Lu3CuO6 [P-1, #2] was studied in DFT (r2SCAN), where its mean electron effective mass equals 1.67 m_e.

Within DFT-LDA, C8H12O4 [P-1, #2] (at 2 GPa) is found to have a mean electron effective mass of 3.98 m_e.

Within hybrid DFT (HSE06), SrCaCu4O4 [I-4m2] (+2.25% shear strain between [100] and [001]) (remark: doubtful: the cells may differ in a second way, such as a distortion that only some of them made, so their differences needn't come from the stated change) is found to have a mean electron effective mass of 0.36 m_e.

Pb2AlNbO6 [Fm-3m] (+2.4% uniaxial strain along [110]) was studied in optB88-vdW (remark: doubtful), where its mean electron effective mass equals 0.58 m_e.